First-principles data

PET-OMat-S (machine-learned potential) predicts that hexagonal PdNi (space group P-6m2, no. 187) (remark: without LO-TO splitting) has a highest zone-center phonon frequency of 245 cm-1. DFT-PBEsol gives rhombohedral ordered Cd0.5Zn0.5S (space group R3m, no. 160) (remark: without LO-TO splitting) a highest zone-center phonon frequency of 334 cm-1.